Simulation summary

r2SCAN meta-GGA gives trigonal BaO6PuSr (P312) a formation energy from the elements of -2.56 eV atom⁻¹.

r2SCAN meta-GGA gives CaAu2Sn2 (C2/m) (remark: metallic, and in good metals electrons carry most of the heat) a B/G of 3.69, a longitudinal sound velocity v_L of 3.26 km s⁻¹, a shear sound velocity of 1.45 km s⁻¹, an average speed of sound of 1.64 km s⁻¹, a T_D of 168 K and a glass limit of κ_lat of 0.41 W/(m·K).

r2SCAN meta-GGA gives orthorhombic AuNSc4Sn (Cmcm) an electric field gradient V_zz at Sn of -3.78 ×10²¹ V/m², an electric field gradient asymmetry η at the tin nucleus of 0.07, an electric field gradient V_zz at N of 2.14 ×10²¹ V/m², an electric field gradient asymmetry η at the nitrogen nucleus of 0.09, a N quadrupolar coupling constant C_Q (absolute value) of 1.06 MHz and a frequency of the uppermost N NQR line of 0.815 MHz.

r²SCAN shifted to the HSE06 gap gives cubic F6Fr2NaSc (Fm-3m) a threshold energy for direct absorption of 10 per micrometer of 8.81 eV, a direct absorption coefficient at 589 nm of 0.00 per μm and an ideal solar cell efficiency for a 0.5 μm thick absorber with direct absorption only of 0.0 %.

r²SCAN+rVV10 predicts that KYMgCl6 (P-31c) has a ΔE_hull of 19 meV/atom, a cohesive energy of 4.13 eV atom⁻¹ and a density ρ of 2.37 g/cc.

r2SCAN meta-GGA gives Nb6RhGa (Pm-3) a volume per atom of 17.1 A^3/atom.

r²SCAN+rVV10 gives monoclinic La4MgTe7 (Cm) a shortest Mg–Te bond length of 2.94 Å and a shortest La–Te bond length of 3.14 Å.

r2SCAN meta-GGA gives rhombohedral CHf4KN4 (R-3m) a Bader volume averaged over K sites of 17.3 Å^3, a Bader volume averaged over Hf sites of 10.9 Å^3, a Bader volume averaged over C sites of 13.6 Å^3 and a Bader volume averaged over N sites of 14.2 Å^3.

r2SCAN meta-GGA predicts that monoclinic BLiO6Si2 (P2_1) has a formation energy from the elements of -2.85 eV atom⁻¹.

r²SCAN + SOC gives hexagonal BaLiP (P-6m2) a valence-band spin splitting Δ_v of 0.00 meV and a spin splitting Δ_CB of 0.00 meV.

r2SCAN meta-GGA gives RbClF2 (P63/mmc) an electric field gradient V_zz at Rb of 7.13 ×10²¹ V/m², an electric field gradient asymmetry η at the rubidium nucleus of 0.00, a Rb quadrupolar coupling constant C_Q (absolute value) of 23.0 MHz, a frequency of the uppermost Rb NQR line of 11.5 MHz, an electric field gradient V_zz at Cl of 72.7 ×10²¹ V/m² and an electric field gradient asymmetry η at the chlorine nucleus of 0.00.

r2SCAN meta-GGA predicts that tetragonal Ga4Rh5Ti (P4/mmm) has a Fermi-level density of states of 0.38 per eV per atom.

r2SCAN meta-GGA predicts that trigonal C2Cs2Pt (P-3m1) has an energy spacing of the two uppermost valence bands of 0.00 eV.

r²SCAN+rVV10 predicts that triclinic Ge2Na4Te5 (P-1) has a B_0 of 20 GPa.

r²SCAN+U predicts that monoclinic NiSe2O5 (nickel diselenite) (C2/c) has a shortest Se–O bond length of 1.66 Å and a shortest Ni–O bond length of 2.06 Å.

r2SCAN meta-GGA predicts that tetragonal As4Ca2Ni3Pt (P-4m2) has an elastic tensor component C11 of 157 GPa, an elastic tensor component C12 of 74.4 GPa, an elastic tensor component C13 of 95.3 GPa, an elastic tensor component C33 of 183 GPa, an elastic tensor component C44 of 37.6 GPa and an elastic tensor component C66 of 21.8 GPa.